When a neutral Al antisite on the Ti site (AlTi) in AlCu$_3$Ti$_2$ [P6$_3$/mmc] (36-site supercell, all Δμ = 0 relative to the elemental phases) is calculated with PET-OMat-S (machine-learned potential), the E$_f$ is -0.22 eV.
When a (001)-oriented surface of Ti$_3$Sc [Cmcm] (4.7-Å-thick slab) is calculated with LDA, the electron work function is 3.24 eV.
We ran HSE06 on a neutral N-site vacancy (VN) (next to 2 Mo and 4 Ti) in MoTi$_4$Zr$_2$N$_7$ [P-1] (42 atoms per supercell) and found that its density of states within about 0.4 eV of the Fermi energy is 0.255 states/eV per atom.
When the (100) surface of MnFeAl [P4/nmm] (4.2 Å film) is calculated with PBEsol+SOC, the total magnetic moment per atom is 1.61 Bohr magnetons per atom.
We ran r²SCAN+D3(BJ)-ATM on an In-for-Si substitution (InSi) in ZrHf$_2$SiC$_4$ [P3m1] (substitution level 1/4) and found that its total magnetic moment per cell is 0.923 μB and its largest local magnetic moment (spin contribution) is 0.218 μB.
We ran r2SCAN on SnHfO$_4$ [Pnc2] and found that its conduction-band effective mass is 0.45 m_e.
We ran AM05 on Li2SOH2 [Pmn21] (remark: doubtful: it relaxed to a cell whose proportions differ from the given one's by over 8%) and found that its V/N is 11.0 Å^3/atom.
We ran SevenNet-l3i5 (machine-learned potential) on VFePt2 [Pmmn] and found that its V/N is 14.1 Å^3/atom.
When Zn$_3$CdS$_2$Se$_2$ [Cm] is calculated with HSE06, the calculated direct gap E$_g$,dir is 2.348 eV and the directionally averaged hole effective mass (harmonic mean) is 0.380 m_e.
We ran HSE06+D3 on a 2D sheet of SnLa$_2$I$_2$ [P-3m1] (1-layer slab) and found that its calculated direct gap E$_g$,dir is 0.785 eV.
We ran SevenNet-l3i5+D3(BJ) (machine-learned potential) on monoclinic ordered Rb0.75K0.25GaH [Pm] and found that its V/N is 22.6 Å^3/atom.
We ran r2SCAN on a (001)-oriented surface of potassium manganese chloride [P2$_1$/m] (8.0-Å-thick slab) (remark: not the ground state) and found that its ionization potential (IP) is 5.90 eV.
We ran SevenNet-0 (machine-learned potential) on Sn$_2$AlPd$_6$ [P-62m] (remark: doubtful: it relaxed to a cell whose proportions differ from the given one's by over 8%) and found that its E$_f$ is -0.63 eV/atom.
We ran HISS on a (100)-oriented surface of Ti$_5$Si [Cmmm] (5.9-Å-thick slab) and found that its calculated band gap is 0.00 eV.
We ran r²SCAN+rVV10 on a (100)-oriented surface of Mo$_2$As$_3$ [P2$_1$/m] (12.0-Å-thick slab) and found that its density of states within about 0.2 eV of the Fermi energy is 0.347 states/eV per atom.
When a (0001)-oriented surface of In$_3$Ti$_4$ [P6$_3$/m] (11.8-Å-thick slab) is calculated with HSE06 (remark: doubtful: it includes the strain energy of another functional's geometry), the γ$_{surf}$ is 1.34 J m-2.